{"formula": "rhombohedral Na3LaCl6", "sg": "R-3", "case": "(11-20) surface, 14.0-Å-thick slab", "xc": "r2SCAN meta-GGA", "calculated E_gap [eV]": 4.22}
{"formula": "tetragonal Sc2Ag3", "sg": "I4/mmm", "xc": "HSE06 hybrid DFT", "N(E) within ~0.4 eV of EF [states/eV per atom]": 0.483}
{"formula": "orthorhombic CdZn2Te3", "sg": "Imm2", "case": "(010) surface, 6.6-Å-thick slab", "xc": "DFT (PBEsol)", "surface energy γ [J/m2]": 0.33}
{"formula": "rhombohedral LiLa2FeO6", "sg": "R-3", "xc": "MS0", "remark": "not the ground state", "maximum local spin moment [Bohr magnetons]": 2.371}